Calculated properties

* S3SbTl3 [R3m, no. 160]: r2SCAN+rVV10 average Bader volume per Tl atom 29.2 Å³, average Bader volume per Sb atom 23.7 Å³, average Bader volume per S atom 27.4 Å³
* CoPt6V [P4/mmm, no. 123]: r2SCAN meta-GGA average Bader volume per V atom 8.9 Å³, average Bader volume per Co atom 10.0 Å³, average Bader volume per Pt atom 16.3 Å³
* BaCu2Se4Zr [I222, no. 23]: r2SCAN+rVV10 average Bader volume per Ba atom 28.0 Å³, average Bader volume per Cu atom 16.7 Å³, average Bader volume per Zr atom 15.3 Å³, average Bader volume per Se atom 33.3 Å³
* BiPdTe [Pmn2_1, no. 31]: r2SCAN+rVV10 average Bader volume per Bi atom 27.6 Å³, average Bader volume per Pd atom 19.9 Å³, average Bader volume per Te atom 30.2 Å³
* AuCu4Mg [F-43m, no. 216]: r2SCAN meta-GGA average Bader volume per Mg atom 5.7 Å³, average Bader volume per Cu atom 13.3 Å³, average Bader volume per Au atom 22.5 Å³
* Li2B2O4(OH)4 [P21/c]: r2SCAN+rVV10 average Bader volume per Li atom 2.9 Å³, average Bader volume per H atom 1.8 Å³, average Bader volume per B atom 1.2 Å³, average Bader volume per O atom 14.1 Å³
* K3Na3Nb8O35P5 [R32, no. 155]: r2SCAN meta-GGA average Bader volume per K atom 18.7 Å³, average Bader volume per Na atom 9.2 Å³, average Bader volume per Nb atom 9.2 Å³, average Bader volume per P atom 2.8 Å³, average Bader volume per O atom 15.4 Å³
* RhSi64 [P-43m, no. 215]: r2SCAN meta-GGA average Bader volume per Rh atom 17.8 Å³, average Bader volume per Si atom 19.9 Å³
* YRh2Si2 [I4/mmm]: r2SCAN meta-GGA average Bader volume per Y atom 14.6 Å³, average Bader volume per Rh atom 19.0 Å³, average Bader volume per Si atom 14.3 Å³
* CuPd2Y2 [Immm, no. 71]: r2SCAN meta-GGA average Bader volume per Y atom 16.2 Å³, average Bader volume per Pd atom 24.8 Å³, average Bader volume per Cu atom 18.7 Å³
* Pd5Sn7 [I4mm]: r2SCAN meta-GGA average Bader volume per Pd atom 19.6 Å³, average Bader volume per Sn atom 22.2 Å³
* Ga2IrNiRh4 [P4/mmm, no. 123]: r2SCAN meta-GGA average Bader volume per Ni atom 10.6 Å³, average Bader volume per Rh atom 14.8 Å³, average Bader volume per Ir atom 16.3 Å³, average Bader volume per Ga atom 10.7 Å³
* N6PuTh3 [P-1, no. 2]: r2SCAN meta-GGA average Bader volume per Th atom 19.9 Å³, average Bader volume per Pu atom 15.1 Å³, average Bader volume per N atom 16.0 Å³
* ordered Cs0.5Rb0.5ReO4 [R-3m, no. 166]: r2SCAN meta-GGA average Bader volume per Cs atom 37.3 Å³, average Bader volume per Rb atom 25.0 Å³, average Bader volume per Re atom 12.1 Å³, average Bader volume per O atom 19.4 Å³
* As4K7Ta [Pmn2_1, no. 31]: r2SCAN+rVV10 average Bader volume per K atom 23.6 Å³, average Bader volume per Ta atom 18.5 Å³, average Bader volume per As atom 48.9 Å³
* BiB2O4F [P32]: r2SCAN meta-GGA average Bader volume per Bi atom 17.7 Å³, average Bader volume per B atom 1.1 Å³, average Bader volume per O atom 12.6 Å³, average Bader volume per F atom 14.1 Å³
* FrNb3O8 [Cmcm, no. 63]: r2SCAN meta-GGA average Bader volume per Fr atom 39.2 Å³, average Bader volume per Nb atom 9.7 Å³, average Bader volume per O atom 16.0 Å³
* CaY2Ag2Al7 [R-3m]: r2SCAN meta-GGA average Bader volume per Ca atom 14.5 Å³, average Bader volume per Y atom 17.0 Å³, average Bader volume per Ag atom 25.6 Å³, average Bader volume per Al atom 19.4 Å³
* Ba2GaSn2 [C2/m, no. 12]: r2SCAN meta-GGA average Bader volume per Ba atom 31.1 Å³, average Bader volume per Ga atom 26.1 Å³, average Bader volume per Sn atom 40.7 Å³
* HoPo [Fm-3m]: r2SCAN+rVV10 average Bader volume per Ho atom 19.0 Å³, average Bader volume per Po atom 41.8 Å³
* IrRu2W [Cmcm, no. 63]: r2SCAN meta-GGA average Bader volume per W atom 12.7 Å³, average Bader volume per Ru atom 13.8 Å³, average Bader volume per Ir atom 16.3 Å³
* Al4Au2CaSi [P4/nmm, no. 129]: r2SCAN meta-GGA average Bader volume per Ca atom 13.9 Å³, average Bader volume per Au atom 36.6 Å³, average Bader volume per Al atom 8.4 Å³, average Bader volume per Si atom 29.7 Å³
* C10H7BF2 [P2_1/c, no. 14]: r2SCAN+rVV10 average Bader volume per C atom 10.9 Å³, average Bader volume per H atom 6.5 Å³, average Bader volume per B atom 2.0 Å³, average Bader volume per F atom 17.1 Å³
* Br6Fr2Mn [Fm-3m, no. 225]: r2SCAN+U+rVV10 average Bader volume per Fr atom 39.6 Å³, average Bader volume per Mn atom 9.8 Å³, average Bader volume per Br atom 36.0 Å³
* Ti3Zn [Pm-3n, no. 223]: r2SCAN meta-GGA average Bader volume per Ti atom 14.0 Å³, average Bader volume per Zn atom 21.8 Å³
* Br12CaCs4Ge3 [Im-3m, no. 229]: r2SCAN+rVV10 average Bader volume per Cs atom 39.8 Å³, average Bader volume per Ca atom 13.1 Å³, average Bader volume per Ge atom 16.9 Å³, average Bader volume per Br atom 38.3 Å³
* Br6NpSr [R-3, no. 148]: r2SCAN+U average Bader volume per Sr atom 20.2 Å³, average Bader volume per Np atom 19.6 Å³, average Bader volume per Br atom 41.5 Å³
* CLa2Sr [P-3m1, no. 164]: r2SCAN meta-GGA average Bader volume per Sr atom 50.5 Å³, average Bader volume per La atom 32.5 Å³, average Bader volume per C atom 20.1 Å³
* BaNi2(PO4)2 [R-3]: r2SCAN+U average Bader volume per Ba atom 24.3 Å³, average Bader volume per Ni atom 8.3 Å³, average Bader volume per P atom 2.8 Å³, average Bader volume per O atom 13.7 Å³
* AgBaGdPo3 [Cmcm, no. 63]: r2SCAN+rVV10 average Bader volume per Ba atom 29.2 Å³, average Bader volume per Gd atom 19.7 Å³, average Bader volume per Ag atom 23.7 Å³, average Bader volume per Po atom 44.7 Å³
* In3Mg8 [P-1, no. 2]: r2SCAN meta-GGA average Bader volume per Mg atom 9.7 Å³, average Bader volume per In atom 57.4 Å³
* Cl6Fr2LiSb [Fm-3m, no. 225]: r2SCAN+rVV10 average Bader volume per Fr atom 39.9 Å³, average Bader volume per Li atom 3.8 Å³, average Bader volume per Sb atom 18.0 Å³, average Bader volume per Cl atom 31.2 Å³